crystal & space group & case & theory & remark & result \\
\hline
the reaction Rh(CH2CHCH2)3* → Rh(CH2CHCH2)2(CH2CHCH)* + H* on Rh(211) & - & - & rev-vdW-DF2 & this method puts whole depositions too far uphill & reaction energy at infinite separation of the adsorbed species -0.57 eV \\
gas-phase negative ion formation via e⁻ + InHI → InH⁻ + I & - & - & ωB97M-V//ωB97X-D3(BJ) & not checked against measurements & thermochemical threshold E$_{th}$(0 K) 1.28 eV \\
interstitial O in a stack of amorphous Al2O3 between W(110) electrodes with 6.2 more O per nm² & - & 1.4 Å from the electrode's outer plane at interface 1, 8.8×10¹³ per cm² & r2SCAN & one site in one model; only its sign was checked against measurements & shift of the metal/oxide barrier for electrons (positive toward higher effective work function) 0.20 eV \\
sinoite (disilicon dinitride oxide) & - & N-on-O antisite next to H at an interstitial site, charge -1, spin 1/2, about Cs symmetry, nucleus: O with 2 Si at 1.62 Å, 3.44 Å from the atom with the most spin & HSE06 & this charge is never the stable one & Fermi contact hyperfine coupling a$_{iso}$ of ¹⁷O -28.1 MHz; A$_{dip}$(¹⁷O) (A∥ = A$_{iso}$ + 2A_dip) -3.93 MHz; ¹⁷O quadrupolar coupling constant C$_Q$ -5.35 MHz; electric field gradient asymmetry parameter 0.33; spin density integrated over the atom's Voronoi cell 0.068 electrons; s-projected spin magnetization within the atom's PAW sphere 0.003 electrons \\
elementary step Al(CH$_3$)$_2$* + * → Al(CH$_3$)* + CH$_3$* on Mo(111) & - & - & rev-vdW-DF2 & this method missed its lab check & activation barrier relative to the adsorbed reactant 0.37 eV \\
the (21-32) twin boundary in hcp Hf & - & - & r2SCAN & not checked against measurements & bulk W$_{sep}$ on the GB planes 4.20 J/m^2 \\
Al-substituted rutile TiO$_2$ (16-f.u. supercell, 2 Al_Ti, 1 oxygen vacancy) & - & lowest-energy configuration found, (110) film under +1% biaxial strain, space group Cm, ideal rutile axes with a ≤ b, single domain at 0 K and constant strain & r2SCAN+rVV10 with PBEsol's Born charges and ε∞ & this method missed its lab check; the rutile cell can't hold a distortion that may lower it; for one orientation of the dopants; the cell is polar, so this may be a frozen ferroelectric's response; undoped rutile TiO2 comes out much too soft & lowest principal static dielectric constant 72.0; second-largest principal static dielectric constant 113; largest principal static dielectric constant 220 \\
SnS-structured SnS in the monolayer limit & - & at +2% strain along the zigzag axis with the other axis held, uniform polarization reversal at fixed lattice & r2SCAN+rVV10 & not checked against measurements & activation barrier for polarization switching 93.23 meV per 4-atom cell \\
aqueous cleavage of the Si-O bond of Si(OH)2-O in the ring Si(OH)2O(SiH2O)3 (a cluster model of SiO2) by acid hydrolysis with H3O⁺ & - & extra explicit waters: 3, etchant: 1 M, mechanism: associative & r2SCAN-D4/SMD//B3LYP-D4 & this method missed its lab check; probably too high, as the hydronium must stay beside the bond & Gibbs energy change ΔG for forming the prereaction complex from the separated reactants at 25 °C 33.8 kJ/mol; Gibbs free energy at 25 °C of adduct intermediate Int1 referenced to the infinitely separated reactants 83.0 kJ/mol; ΔG(separated reactants → adduct Int2) at 25 °C 87.8 kJ/mol; Gibbs free energy change from the isolated reactants to the third transition state (coupled Si-O cleavage and H transfer) at 25 °C 84.6 kJ/mol; ΔG of the product complex vs. separated reactants (25 °C) 50.2 kJ/mol \\
silanol-terminated SiO$_2$ (α-cristobalite, (101) face) with 4.9 single ≡Si–OH sites per nm² & - & Zr atom (in Cl3H2HfO3Zr; bonded to 2 O and 3 Cl) of the adsorbed product of the step Hf-O-H* + ZrCl4 → Hf-O-ZrCl3* + HCl (earlier: HfCl4 binds at O-H and loses Cl as HCl, then H2O replaces the grafted group's Cl with OH, releasing HCl (three times)), at a coverage of 0.61/nm² & PBEsol ΔSCF on r2SCAN+rVV10 geometries & not checked against measurements; the product may have lower forms; less sure for a transition metal in a compound & Zr 3d5/2 XPS peak shift in binding energy, referenced to Zr with 4 bonded Cl neighbours in ZrCl$_4$ vapour -1.16 eV \\
wurtzite AlN with compensating vacancies on 2.08% of the cation sites and compensating vacancies on 2.08% of the N sites & - & stress-free, Al47N47 cell, single domain & HSE06 & - & stiffness coefficient C11 371 GPa; stiffness coefficient C12 135 GPa; stiffness coefficient C13 104 GPa; stiffness coefficient C33 339 GPa; stiffness coefficient C44 113 GPa \\
a free-standing (001) film of 6 cation layers cut from polar orthorhombic (Pca21) ZrO2 & - & polar axis c, 1×2 cell, with 2 × (OH⁻ added on the positive face and H⁺ added on the negative face), doped with 1 Sr for Zr and 1 O vacancy per 53 Å² cell, dopants in the outermost cation layer at the polarization's positive face & r2SCAN+rVV10 & this method missed its lab check & segregation energy from the film's middle (negative if favorable) -1.376 eV per Sr \\
SiO2 on Si0.75Ge0.25(001) strained to Si & - & Si atom (bonded to 3 Si at 2.36 to 2.44 Å and 1 Ge at 2.66 Å; 2.2 Å from the defect's centre; 2.3 Å into the Si0.75Ge0.25 from the interface) at a Ge vacancy (charge 0; 0.5 Å into the Si0.75Ge0.25 from the interface) in a stack & r2SCAN ΔSCF on HSE06 geometries & atoms' shifts narrowly missed their lab check; one small model of the interface; the alloy is an ordered stand-in; atoms move off their sites; the frozen core made Si's shifts 12% too large in test molecules & Si 2p CLS vs. the mean BE in the defect-free Si$_{0.75}$Ge$_{0.25}$ interior 0.12 eV \\
amorphous In-Ga-Zn oxide (In:Ga:Zn = 2:3:1) & - & O atom (bonded to 1 In, 2 Ga and 1 Zn; to 1 In, 1 Ga and 1 Zn without the defect; 3.50 Å from the defect) at an O vacancy holding one H (charge +1; as H on metal; the missing O was bonded to 1 In, 2 Ga and 1 Zn; nearest metals Ga at 2.0 Å, Ga at 2.2 Å, Zn at 2.2 Å, In at 2.6 Å and Ga at 2.9 Å) & LAK on r2SCAN geometries & such values missed their lab check; a learned potential made the glass; includes a lasting rearrangement of the glass; the sign means little, as η is near 1 & NQCC C_Q for ¹⁷O -2.50 MHz \\
a free-standing (10-10) film of 9 cation layers cut from α (corundum, R-3c) Al2O3 & - & indexed on a 4.8 × 4.8 × 13.0 Å cell, bare & r2SCAN+rVV10 & this method missed its lab check & percentage change from bulk in the separation of cation layers 1 and 2 (labelled from the surface inwards, mean of upper and lower faces) 0.4 %; percentage change from bulk in the separation of cation layers 2 and 3 (labelled from the surface inwards, mean of upper and lower faces) 6.9 %; percentage change from bulk in the separation of cation layers 3 and 4 (labelled from the surface inwards, mean of upper and lower faces) -2.8 %; percentage change from bulk in the separation of cation layers 4 and 5 (labelled from the surface inwards, mean of upper and lower faces) 1.4 % \\
Al on W's site in a stack of monoclinic HfO2(010) between W(110) electrodes with 5.6 more O per nm² & - & electrode termination layer at interface 1, bonded to 1 O and 10 W atoms, sheet density 9.4×10¹³/cm² & HSE06 & one site in one model & net atomic charge of Al from Bader analysis 1.54 e \\
elementary step SiH$_3$N(CH$_3$)$_2$* + * → SiH$_2$N(CH$_3$)$_2$* + H* on NiSi$_2$(111) with Si termination & - & - & optB88-vdW//rev-vdW-DF2 & the same calculation in rev-vdW-DF2 missed its lab check & activation barrier relative to the adsorbed reactant 0.33 eV; E$_{TS}$ − E(gas-phase reactant) -0.64 eV \\
a-InGaZnO$_4$ (low density, 5.24 g/cc) & - & Ga atom (bonded to 4 O; 3.76 Å from the defect) at interstitial H (charge -1; as H on metal; nearest metals Zn at 1.8 Å, In at 1.9 Å, In at 2.8 Å, Ga at 2.8 Å and In at 3.1 Å) & r2SCAN & such values missed their lab check; a learned potential made the glass; usually not the lowest form at this charge & nuclear quadrupole coupling constant C_Q of ⁷¹Ga -14.9 MHz; quadrupolar asymmetry parameter η$_Q$ 0.82 \\
CNH(ads) → NH(ads) + C(ads) on mixed-terminated (Hf/N) HfN(100) & - & - & optB88-vdW//rev-vdW-DF2 & not checked against measurements; the program warned about an electronic state & reaction energy at infinite separation of the adsorbed species 0.58 eV \\
monoclinic HfO2(001) between Ti3AlC(001) electrodes & - & Ti atom (bonded to 1 H at 2.03 Å, 2 C at 2.10 to 2.11 Å and 2 Al at 2.80 to 2.96 Å; bonded to the added H; 4.1 Å into the electrode from the electrode's outer plane) at interstitial H (4.1 Å into the electrode from the electrode's outer plane) in a stack & r2SCAN ΔSCF & atoms' shifts narrowly missed their lab check; one small model of the interface; the stack's own moments are left out & change in the same atom's Ti 2p binding energy on introducing the defect -0.03 eV \\
Cu(dmap)2 adsorbed on Al-terminated θ-CuAl2(001) precovered with 21.9 Cu per nm² & - & 1.83 nm² cell, dmap: 1-dimethylamino-2-propoxide & rev-vdW-DF2 & the surface itself rearranges; a bond is so stretched that an adsorbate may be little more than its pieces; the layer has a lower arrangement that the search missed; the layer is metastable & net charge of the adsorbed species by Bader analysis -0.74 e; ΔΦ$_{ads}$ -1.23 eV; highest-frequency harmonic mode of the adsorbate 3061 cm^-1 \\
dissociative ionization of gaseous SnI$_4$ into SnI$_3$ + I⁺ + 2 e⁻ by electron impact & - & - & r2SCAN-D4//ωB97X-D3(BJ) & not checked against measurements & thermochemical threshold E$_{th}$(0 K) 12.54 eV \\
the gas-phase dissociation SiH2(NMe2) → SiH(NMe2) + H & - & - & ωB97M-V//ωB97X-D3(BJ) & not checked against measurements & ΔE$_{diss}$(0 K) 2.04 eV \\
unsupported 6-cation-layer HfO$_2$ (110) slab cleaved from the tetragonal P42/nmc phase & - & hkl in the 3.6 × 3.6 × 5.2 Å cell setting, 1 H$_2$O/26 Å² adsorbed on each face & one-shot HSE06 on r2SCAN+rVV10 orbitals and geometries & not checked against measurements; it may have no barrier to the lower form; only metastable & ΔE vs. bulk m-phase (P21/c) and free H$_2$O at 0 K 362.9 meV per cation \\
amorphous Ga-Zn mixed oxide with a molar Ga-to-Zn ratio of 1:1 & - & O atom (neighbours Ga at 1.88 Å (which has 3 O), Ga at 1.91 Å (4 O), Zn at 2.11 Å (4 O); 2.83 Å from the defect) at an O vacancy holding one H (charge 0; as H on metal; the missing O was bonded to 1 Ga and 3 Zn; nearest metals Zn at 2.0 Å, Zn at 2.0 Å, Ga at 2.0 Å, Zn at 2.1 Å and Zn at 3.6 Å) & HSE06 on r2SCAN geometries & not checked against measurements; a learned potential made the glass; this form is never the stable one in HSE06 & isotropic ¹⁷O hyperfine constant a$_{iso}$ -101 MHz; ¹⁷O hyperfine tensor eigenvalue closest to zero -83.0 MHz; ¹⁷O hyperfine coupling A$_{yy}$ (intermediate-magnitude principal value) -83.0 MHz; ¹⁷O hyperfine principal value (largest in magnitude) -135 MHz \\
wurtzite GaN with In on 33.3% of the cation sites & - & (0001) film at -2% biaxial strain, one quasi-random Ga32In16N48 cell & r2SCAN+rVV10 & not checked against measurements & static dielectric constant in the c-plane, strain-clamped 10.17; ε$_{zz}$ (static, z ∥ c) at constant strain 11.53 \\
clean (100)-oriented TiN surface & - & reaction [C4H9S]* + Ru(chd)(CO)3 → [C4H9S]Ru(chd)(CO)2* + CO (Ru(chd)(CO)3 = tricarbonyl(1,3-cyclohexadiene)ruthenium) at a full inhibitor layer of butanethiol (bound by BuSH → C4H9S* + ½ H2; 5.6 per nm²), surface cell area 1.78 nm², p = 10 Pa & transition-state theory on rev-vdW-DF2//r2SCAN+rVV10 & not checked against measurements; from a constrained structure, not a true saddle; its electronic state is in doubt; the final products' energy is unknown; the reference layer relaxed to a lower form; with estimated vibrations & log10 of the net turnover frequency in s⁻¹ at 150 °C, neglecting competing reactions -69.7; log10 of the net turnover frequency in s⁻¹ at 250 °C, neglecting competing reactions -56.9; log10 of the net turnover frequency in s⁻¹ at 350 °C, neglecting competing reactions -48.2 \\
decomposition of adsorbed AlH(CH$_3$)$_2$ to adsorbed AlH(CH$_3$) and adsorbed CH$_3$ on Al/Rh-terminated RhAl(110) & - & - & harmonic transition-state theory on optB88-vdW//rev-vdW-DF2 & the same calculation in rev-vdW-DF2 missed its lab check on barriers; only an estimate, as no saddle converged & log10 of the reactive sticking probability at 300 °C 0.0 \\
polar orthorhombic (Pca21) ZrO$_2$ with Ni on 3.12% of the cation sites and compensating vacancies on 1.56% of the O sites & - & unstressed, disorder represented by a single Zr$_{31}$NiO$_{63}$ quasirandom cell & PBEsol & not checked against measurements & a lattice parameter 5.253 Å; lattice constant b 5.047 Å; c-axis lattice parameter 5.081 Å \\
D024 TiPd$_3$ & P6$_3$/mmc, No. 194 & r2SCAN-relaxed structure & r2SCAN with spin–orbit coupling & - & Sharvin conductance per unit area through the (0001) plane 0.248 ×10¹⁵ S/m²; Sharvin conductance per unit area through the (10$\bar{1}$0) plane 0.174 ×10¹⁵ S/m²; Sharvin conductance per unit area through the (11$\bar{2}$0) plane 0.176 ×10¹⁵ S/m²; Sharvin conductance per unit area through the (10$\bar{1}$1) plane 0.191 ×10¹⁵ S/m² \\
gas-phase reaction Al(CH3CH(CH2)CH3)2(CH3O) → Al(CH3O) + CH3CH(CH3)CH2CH2CH(CH3)CH3 & - & - & ωB97M-V//PBE0-D3(BJ) & not checked against measurements & heat of reaction, ΔH, at 298 K 75.3 kJ/mol \\
MoSi$_2$ (molybdenum disilicide) & I4/mmm, No. 139 & substitutional Hf on the Mo site at a stacking fault on the (110) plane, fault vector 1/4[1$\bar{1}$1] & RPBE on r2SCAN geometries & not checked against measurements & segregation energy at the site closest to the fault plane (negative = bound) -0.183 eV; segregation energy at the lowest-energy site near the fault (negative = bound) -0.216 eV \\